normal As-As bond with an extra N atom near the Al2O3/In0.5Ga0.5As(001) interface with As termination, depth 1.2 Å in the In0.5Ga0.5As, upper As-terminated (001) face against Al2O3, interface 1 by TASK (remark: one site in one model; includes a wider rearrangement of the stack; the same calculation in HSE06 missed its lab check) => transition level above valence band of In0.5Ga0.5As (+1/-1) 0.05 eV